(100)-oriented hollandite KCr4O8 surface, terminated by half a plane of K over O / r2SCAN / Δz of surface K (positive away from the slab center): -0.41 angstrom
(100)-oriented Eu2Ge surface (No. 62), terminated by Eu over Eu and 2 Ge / r2SCAN / Δz of surface Eu (positive away from the slab center): -0.29 angstrom
(021)-oriented YPdAl2 surface (No. 63), terminated by Y over Al / r2SCAN / Δz of surface Y (positive away from the slab center): -0.07 angstrom
ThAu (Cmcm), (010) surface, ending in Th over Au / r2SCAN / Δz of surface Th (positive away from the slab center): -0.19 angstrom